DFT results

transition-state theory on r2SCAN+rVV10 predicts that a single Pd adatom at an A step (with a square microfacet) of Cu(111) (remark: this method missed its lab check on barriers; the prefactor is assumed, and may be tenfold off) has a per-path rate constant for interlayer exchange down the step at 25 °C of 4.5e+07 s⁻¹, a per-path rate constant for interlayer exchange down the step at 100 °C of 3.8e+08 s⁻¹, a per-path rate constant for interlayer exchange down the step at 250 °C of 4.3e+09 s⁻¹ and a per-path rate constant for interlayer exchange down the step at 400 °C of 1.7e+10 s⁻¹.

transition-state theory on RPBE with r2SCAN+rVV10's prefactor predicts that an isolated Sn adatom at a close-packed step edge of Ag(100) (remark: the same calculation in r2SCAN+rVV10 missed its lab check on barriers; the prefactor is assumed, and may be tenfold off) has a per-path rate constant for interlayer exchange down the step at 25 °C of 9.9e+07 s⁻¹, a per-path rate constant for interlayer exchange down the step at 100 °C of 7.5e+08 s⁻¹, a per-path rate constant for interlayer exchange down the step at 250 °C of 7.4e+09 s⁻¹ and a per-path rate constant for interlayer exchange down the step at 400 °C of 2.7e+10 s⁻¹.

transition-state theory on RPBE with PBEsol's prefactor gives an isolated Cr atom adsorbed at the B-type ledge of Rh(111) (triangular microfacet geometry) (remark: the same calculation in r2SCAN+rVV10 missed its lab check on barriers; the search for paths was incomplete; a saddle lies slightly off the traced path; the prefactor is assumed, and may be tenfold off) a per-path rate constant for interlayer exchange down the step at 25 °C of 2.2e+07 s⁻¹, a per-path rate constant for interlayer exchange down the step at 100 °C of 2.3e+08 s⁻¹, a per-path rate constant for interlayer exchange down the step at 250 °C of 3.3e+09 s⁻¹ and a per-path rate constant for interlayer exchange down the step at 400 °C of 1.5e+10 s⁻¹.

transition-state theory on PBEsol gives a single Ta atom adsorbed at an A-type, square-microfaceted step of Pt(111) (remark: the same calculation in r2SCAN+rVV10 missed its lab check on barriers; the adatom is metastable, as it's lower once it enters or rearranges the surface; the prefactor is assumed, and may be tenfold off; only a scale, as the barrier is under 3 kT) a per-path rate constant for interlayer exchange down the step at 25 °C of 1e+12 s⁻¹, a per-path rate constant for interlayer exchange down the step at 100 °C of 1.3e+12 s⁻¹, a per-path rate constant for interlayer exchange down the step at 250 °C of 1.6e+12 s⁻¹ and a per-path rate constant for interlayer exchange down the step at 400 °C of 1.9e+12 s⁻¹.

transition-state theory on RPBE with r2SCAN+rVV10's prefactor gives an isolated Au atom adsorbed at the B-type ledge of Al(111) (triangular microfacet geometry) (remark: the same calculation in r2SCAN+rVV10 missed its lab check on barriers; the prefactor is assumed, and may be tenfold off) a per-path rate constant for interlayer exchange down the step at 25 °C of 1.9e+10 s⁻¹ and a per-path rate constant for interlayer exchange down the step at 100 °C of 4.5e+10 s⁻¹.

transition-state theory on PBEsol with r2SCAN+rVV10's prefactor gives a single Sn adatom at a B step (with a triangular microfacet) of Au(111) (remark: the same calculation in r2SCAN+rVV10 missed its lab check on barriers; the prefactor is assumed, and may be tenfold off; only a scale, as the barrier is under 3 kT) a per-path rate constant for interlayer exchange down the step at 250 °C of 1.2e+11 s⁻¹ and a per-path rate constant for interlayer exchange down the step at 400 °C of 2.2e+11 s⁻¹.